DFT (r2SCAN) gives a freestanding [110]-oriented nanowire, 0.48 nm in diameter, of tungsten silicide (WSi$_{2}$) [No. 139] (6 atoms per repeat, as W2Si4) (remark: partly reconstructed from the ideal cut; magnetic here, unlike the bulk, perhaps spuriously) an average change in bond distances from the unrelaxed bulk cut to the optimized geometry of -0.7 % and a maximum internuclear distance across the wire of 3.3 angstrom. DFT (PBEsol) gives a freestanding [110]-oriented nanowire, 0.46 nm in diameter, of platinum (Pt) [No. 225] (3 atoms per repeat) an average change in bond distances from the unrelaxed bulk cut to the optimized geometry of -3.4 % and a maximum internuclear distance across the wire of 2.5 angstrom. DFT (r2SCAN) predicts that a freestanding [001]-oriented nanowire, 1.02 nm in diameter, of moly disilicide (MoSi$_{2}$) [No. 139] (48 atoms per repeat, as Mo16Si32) has an average change in bond distances from the unrelaxed bulk cut to the optimized geometry of -1.3 % and a maximum internuclear distance across the wire of 9.5 angstrom. DFT (r2SCAN) predicts that a freestanding [100]-oriented nanowire, 0.65 nm in diameter, of cobalt monosilicide (CoSi) [No. 198] (14 atoms per repeat, as Co7Si7) (remark: partly reconstructed from the ideal cut; magnetic here, unlike the bulk, perhaps spuriously) has an average change in bond distances from the unrelaxed bulk cut to the optimized geometry of -1.0 % and a maximum internuclear distance across the wire of 5.2 angstrom. DFT (r2SCAN) gives a freestanding [100]-oriented nanowire, 0.49 nm in diameter, of tantalum monophosphide (TaP) [No. 109] (4 atoms per repeat, as Ta2P2) an average change in bond distances from the unrelaxed bulk cut to the optimized geometry of -1.6 % and a maximum internuclear distance across the wire of 3.7 angstrom. DFT (r2SCAN) predicts that a freestanding [100]-oriented nanowire, 1.21 nm in diameter, of nickel disilicide (NiSi$_{2}$) [No. 225] (48 atoms per repeat, as Ni16Si32) has an average change in bond distances from the unrelaxed bulk cut to the optimized geometry of -0.9 % and a maximum internuclear distance across the wire of 10.8 angstrom. DFT (r2SCAN) gives a freestanding [010]-oriented nanowire, 0.45 nm in diameter, of Ru$_{2}$Si [No. 62] (5 atoms per repeat, as Ru3Si2) (remark: magnetic here, unlike the bulk, perhaps spuriously) an average change in bond distances from the unrelaxed bulk cut to the optimized geometry of -3.8 % and a maximum internuclear distance across the wire of 3.0 angstrom. DFT (r2SCAN) predicts that a freestanding [010]-oriented nanowire, 0.47 nm in diameter, of dinickel silicide (Ni$_{2}$Si) [No. 62] (6 atoms per repeat, as Ni4Si2) has an average change in bond distances from the unrelaxed bulk cut to the optimized geometry of -3.7 % and a maximum internuclear distance across the wire of 3.1 angstrom. DFT (r2SCAN) gives a free-standing 0.8 nm diameter [0001] nanowire of Ru [P63/mmc] (16 atoms per repeat) (remark: magnetic here, unlike the bulk, perhaps spuriously) an average change in bond distances from the unrelaxed bulk cut to the optimized geometry of -2.1 % and a maximum internuclear distance across the wire of 7.6 angstrom. DFT (r2SCAN) gives a freestanding [110]-oriented nanowire, 1.09 nm in diameter, of elemental tantalum (Ta) [No. 229] (24 atoms per repeat) (remark: magnetic here, unlike the bulk, perhaps spuriously) an average change in bond distances from the unrelaxed bulk cut to the optimized geometry of -2.8 % and a maximum internuclear distance across the wire of 9.6 angstrom. DFT (r2SCAN) gives a free-standing 2.1 nm diameter [111] nanowire of Al [Fm-3m] (151 atoms per repeat) an average change in bond distances from the unrelaxed bulk cut to the optimized geometry of -0.4 % and a maximum internuclear distance across the wire of 20.1 angstrom. DFT (r2SCAN) predicts that a freestanding [010]-oriented nanowire, 0.86 nm in diameter, of platinum monosilicide (PtSi) [No. 62] (14 atoms per repeat, as Pt7Si7) (remark: partly reconstructed from the ideal cut) has an average change in bond distances from the unrelaxed bulk cut to the optimized geometry of 1.3 % and a maximum internuclear distance across the wire of 7.5 angstrom. DFT (r2SCAN) predicts that a freestanding [100]-oriented nanowire, 0.84 nm in diameter, of iridium (Ir) [No. 225] (15 atoms per repeat) (remark: the relaxation wasn't fully converged; magnetic here, unlike the bulk, perhaps spuriously) has an average change in bond distances from the unrelaxed bulk cut to the optimized geometry of -2.3 % and a maximum internuclear distance across the wire of 7.8 angstrom. DFT (r2SCAN) predicts that a freestanding [100]-oriented nanowire, 1.27 nm in diameter, of wolfram (W) [No. 229] (25 atoms per repeat) has an average change in bond distances from the unrelaxed bulk cut to the optimized geometry of -1.8 % and a maximum internuclear distance across the wire of 12.1 angstrom. DFT (r2SCAN) predicts that a freestanding [100]-oriented nanowire, 1.19 nm in diameter, of nickel monosilicide (NiSi) [No. 62] (48 atoms per repeat, as Ni24Si24) has an average change in bond distances from the unrelaxed bulk cut to the optimized geometry of -1.1 % and a maximum internuclear distance across the wire of 10.9 angstrom. DFT (PBEsol) gives a freestanding [110]-oriented nanowire, 0.61 nm in diameter, of cobalt metal (Co) [No. 225] (7 atoms per repeat) an average change in bond distances from the unrelaxed bulk cut to the optimized geometry of -2.3 % and a maximum internuclear distance across the wire of 4.7 angstrom. DFT (r2SCAN) gives a freestanding [0001]-oriented nanowire, 1.24 nm in diameter, of osmium (Os) [No. 194] (37 atoms per repeat) (remark: magnetic here, unlike the bulk, perhaps spuriously) an average change in bond distances from the unrelaxed bulk cut to the optimized geometry of -1.5 % and a maximum internuclear distance across the wire of 10.7 angstrom. DFT (r2SCAN) gives a freestanding [0001]-oriented nanowire, 0.96 nm in diameter, of molybdenum monophosphide (MoP) [No. 187] (16 atoms per repeat, as Mo8P8) (remark: magnetic here, unlike the bulk, perhaps spuriously) an average change in bond distances from the unrelaxed bulk cut to the optimized geometry of 0.0 % and a maximum internuclear distance across the wire of 9.6 angstrom. DFT (r2SCAN) gives a freestanding [100]-oriented nanowire, 0.83 nm in diameter, of titanium(III) nitride (TiN) [No. 225] (24 atoms per repeat, as Ti12N12) an average change in bond distances from the unrelaxed bulk cut to the optimized geometry of -1.2 % and a maximum internuclear distance across the wire of 7.5 angstrom. DFT (r2SCAN) gives a freestanding [110]-oriented nanowire, 0.47 nm in diameter, of scandium trialuminide (Al$_{3}$Sc) [No. 221] (6 atoms per repeat, as Al4Sc2) an average change in bond distances from the unrelaxed bulk cut to the optimized geometry of -2.4 % and a maximum internuclear distance across the wire of 3.3 angstrom. DFT (r2SCAN) predicts that a freestanding [100]-oriented nanowire, 0.44 nm in diameter, of iridium monosilicide (IrSi) [No. 62] (6 atoms per repeat, as Ir3Si3) (remark: partly reconstructed from the ideal cut; magnetic here, unlike the bulk, perhaps spuriously) has an average change in bond distances from the unrelaxed bulk cut to the optimized geometry of -1.7 % and a maximum internuclear distance across the wire of 4.2 angstrom. DFT (r2SCAN) predicts that a freestanding [100]-oriented nanowire, 0.83 nm in diameter, of elemental rhodium (Rh) [No. 225] (15 atoms per repeat) (remark: magnetic here, unlike the bulk, perhaps spuriously) has an average change in bond distances from the unrelaxed bulk cut to the optimized geometry of -1.6 % and a maximum internuclear distance across the wire of 7.8 angstrom. DFT (r2SCAN) gives a freestanding [100]-oriented nanowire, 1.69 nm in diameter, of molybdenum (Mo) [No. 229] (45 atoms per repeat) an average change in bond distances from the unrelaxed bulk cut to the optimized geometry of -1.3 % and a maximum internuclear distance across the wire of 15.6 angstrom. DFT (r2SCAN) gives a freestanding [111]-oriented nanowire, 0.77 nm in diameter, of gold (Au) [No. 225] (19 atoms per repeat) (remark: partly reconstructed from the ideal cut) an average change in bond distances from the unrelaxed bulk cut to the optimized geometry of 0.4 % and a maximum internuclear distance across the wire of 6.2 angstrom. DFT (r2SCAN) predicts that a free-standing 0.55 nm diameter [110] nanowire of RuSi [Pm-3m] (8 atoms per repeat, as Ru4Si4) (remark: magnetic here, unlike the bulk, perhaps spuriously) has an average change in bond distances from the unrelaxed bulk cut to the optimized geometry of -2.5 % and a maximum internuclear distance across the wire of 4.3 angstrom. DFT (r2SCAN) gives a freestanding [100]-oriented nanowire, 0.8 nm in diameter, of dimolybdenum nitride (Mo$_{2}$N) [No. 141] (18 atoms per repeat, as Mo12N6) (remark: partly reconstructed from the ideal cut) an average change in bond distances from the unrelaxed bulk cut to the optimized geometry of 4.2 % and a maximum internuclear distance across the wire of 7.7 angstrom. DFT (r2SCAN) predicts that a freestanding [110]-oriented nanowire, 1.53 nm in diameter, of IrAl [No. 221] (58 atoms per repeat, as Al29Ir29) (remark: magnetic here, unlike the bulk, perhaps spuriously) has an average change in bond distances from the unrelaxed bulk cut to the optimized geometry of -0.9 % and a maximum internuclear distance across the wire of 14.3 angstrom. DFT (r2SCAN) predicts that a freestanding [100]-oriented nanowire, 0.91 nm in diameter, of nickel monoaluminide (NiAl) [No. 221] (16 atoms per repeat, as Al8Ni8) (remark: magnetic here, unlike the bulk, perhaps spuriously) has an average change in bond distances from the unrelaxed bulk cut to the optimized geometry of -1.3 % and a maximum internuclear distance across the wire of 8.2 angstrom. DFT (r2SCAN) predicts that a freestanding [0001]-oriented nanowire, 0.48 nm in diameter, of vanadium disilicide (VSi$_{2}$) [No. 180] (9 atoms per repeat, as V3Si6) (remark: partly reconstructed from the ideal cut; magnetic here, unlike the bulk, perhaps spuriously) has an average change in bond distances from the unrelaxed bulk cut to the optimized geometry of 1.5 % and a maximum internuclear distance across the wire of 3.4 angstrom. DFT (r2SCAN) predicts that a freestanding [100]-oriented nanowire, 1.64 nm in diameter, of cobalt disilicide (CoSi$_{2}$) [No. 225] (90 atoms per repeat, as Co30Si60) (remark: partly reconstructed from the ideal cut) has an average change in bond distances from the unrelaxed bulk cut to the optimized geometry of -0.4 % and a maximum internuclear distance across the wire of 15.7 angstrom. DFT (r2SCAN) predicts that a freestanding [110]-oriented nanowire, 0.49 nm in diameter, of ruthenium monoaluminide (RuAl) [No. 221] (6 atoms per repeat, as Al3Ru3) (remark: partly reconstructed from the ideal cut; magnetic here, unlike the bulk, perhaps spuriously) has an average change in bond distances from the unrelaxed bulk cut to the optimized geometry of -3.9 % and a maximum internuclear distance across the wire of 3.4 angstrom. DFT (PBEsol) gives a freestanding [100]-oriented nanowire, 0.78 nm in diameter, of cobalt monoaluminide (CoAl) [No. 221] (12 atoms per repeat, as Al6Co6) an average change in bond distances from the unrelaxed bulk cut to the optimized geometry of -1.2 % and a maximum internuclear distance across the wire of 6.9 angstrom.